Calculated properties

Compound	Space group	Case	Functional	Remark	E_vac − E_F [eV]
CaLa2Pt2(101) surface	P4/mbm	14.4 Å film	TASK	doubtful: the run may have ended in a false, metastable or unconverged electronic or spin state	2.16
Ni3AuSn6	R-3m	(11-20) surface, 8.5 Å film	DFT-PBEsol	-	4.54
TiCoPtGa(100) surface	I-4m2	7.7 Å film	hybrid DFT (HSE06)	-	4.22
Mg4PdZn2(0001) surface	R-3m	7.2 Å film	BEEF-vdW	-	3.64
U2Co2Al(100) surface	P4/mbm	10.5 Å film	DFT (LDA)	-	3.30
Ti2Co3Si	P63/mmc	(10-10) surface, 12.4 Å film	SOGGA	-	4.18
LaSc5Zn4	-	(101) film, about 10 Å thick (on the ordered crystal's own axes), with Hf for the outermost Sc	DFT (r2SCAN)	-	3.70
Hf2CrSi2(100) surface	P4/mbm	9.6 Å film	DFT-PBEsol	-	3.89
Ti3Ni2(110) surface	P4/mmm	8.4 Å film	hybrid DFT (HSE06)	-	3.97
EuGa2Al2(100) surface	I4/mmm	4.2 Å film	DFT (r2SCAN)	-	3.95
W2Pt4Ni3(001) surface	C2/m	15.1 Å film	DFT-PBEsol	-	5.07
ScPd7Ge2	-	(100)-oriented film, about 8 Å thick (on the ordered crystal's own axes), with Pt for the outermost Pd	HSE12s	-	4.92
NbW4Mo(110) surface	Amm2	7.8 Å film	DFT-PBEsol	-	4.31
BaAgSb	-	(100)-oriented film, about 7 Å thick (on the ordered crystal's own axes), with Au for the outermost Ag	DFT (r2SCAN)	-	3.31
ZrGa2Al3(001) surface	C2/c	3.9 Å film	DFT (r2SCAN)	-	4.49
VRuRhZn(110) surface	F-43m	6.3 Å film	DFT (r2SCAN)	-	4.70